C22I14 (C2/m) by r2SCAN+rVV10 (remark: doubtful) -> orientationally averaged effective hole mass (harmonic average) 1.297 m_e
Ge<sub>4</sub>STe<sub>3</sub> (R3m) by rSCAN (remark: doubtful: the gap is so narrow that the bands may be inverted) -> orientationally averaged effective hole mass (harmonic average) 0.081 m_e
Rb<sub>2</sub>CuRhF<sub>6</sub> (Fm-3m) by GGA-PBEsol (remark: doubtful) -> orientationally averaged effective hole mass (harmonic average) 0.896 m_e
LiAuAl<sub>2</sub>Se<sub>4</sub> (I-42m) by TASK (remark: doubtful) -> orientationally averaged effective hole mass (harmonic average) 0.948 m_e
MgCd<sub>3</sub>Te<sub>4</sub> (I-42m) by GGA-PBEsol -> orientationally averaged effective hole mass (harmonic average) 0.214 m_e
BiPTe<sub>2</sub>S<sub>4</sub> (P1) by r²SCAN (remark: doubtful) -> orientationally averaged effective hole mass (harmonic average) 0.994 m_e
KGdTe2 (R-3m), +1.5% uniaxial strain along [1-100] by GGA-PBEsol (remark: doubtful: the result may have an error that comes from the set-up or the analysis) -> orientationally averaged effective hole mass (harmonic average) 0.295 m_e
In3GaGe4O14 (R-3m) by GGA-PBEsol -> orientationally averaged effective hole mass (harmonic average) 2.202 m_e
InGaZnO<sub>4</sub> (R3m), biaxially strained by -1.5% in the (11-20) plane by BLYP (remark: doubtful) -> orientationally averaged effective hole mass (harmonic average) 1.017 m_e
C26H8Br2F14N2O4 (P-1), at 0.5 GPa by rVV10 (remark: doubtful) -> orientationally averaged effective hole mass (harmonic average) 4.728 m_e
Ba<sub>4</sub>Zr<sub>3</sub>TiO<sub>12</sub> (P4/mmm) by r²SCAN (remark: doubtful) -> orientationally averaged effective hole mass (harmonic average) 1.477 m_e
Cd<sub>2</sub>BiPSe<sub>6</sub> (Cmc2<sub>1</sub>) by r²SCAN (remark: doubtful) -> orientationally averaged effective hole mass (harmonic average) 0.591 m_e